DFT results

Calculations on RhPtSi (#216) with LDA (remark: without LO-TO splitting) yield a top zone-centre optical mode of 369 1/cm.